Computed values

Compound, Symmetry, Method, Result
CoFe2V3(PO4)6, "P1, #1", r²SCAN+U, nearest-neighbour P–O distance 1.48 Å; nearest-neighbour V–O distance 1.84 Å; nearest-neighbour Co–O distance 1.97 Å; nearest-neighbour Fe–O distance 2.08 Å
Ba6AgO2, "C2/c, #15", r²SCAN+rVV10, nearest-neighbour Ba–O distance 2.48 Å; nearest-neighbour Ba–Ag distance 3.29 Å
alpha-strontium bromide, -, r²SCAN+rVV10, nearest-neighbour Sr–Br distance 3.09 Å
Ba3Pt8Ga, "R3m, #160", r²SCAN, nearest-neighbour Pt–Ga distance 2.61 Å; minimum Pt–Pt interatomic distance 2.72 Å; nearest-neighbour Ba–Pt distance 3.12 Å
HgHfSe2, R3m, r²SCAN+rVV10, nearest-neighbour Hf–Se distance 2.66 Å; nearest-neighbour Hg–Se distance 3.60 Å
Au5In2Ga2, C2/m, r²SCAN, nearest-neighbour Au–Ga distance 2.58 Å; nearest-neighbour Au–In distance 2.82 Å
CoRhGa2, P4/mmm, r²SCAN, nearest-neighbour Co–Ga distance 2.50 Å; nearest-neighbour Rh–Ga distance 2.59 Å
C9H6AuClN3PS3, "P-1, #2", r²SCAN+rVV10, nearest-neighbour C–H distance 1.08 Å; nearest-neighbour C–N distance 1.31 Å; nearest-neighbour C–S distance 1.70 Å; nearest-neighbour C–P distance 1.80 Å; nearest-neighbour Au–P distance 2.21 Å; nearest-neighbour Au–Cl distance 2.32 Å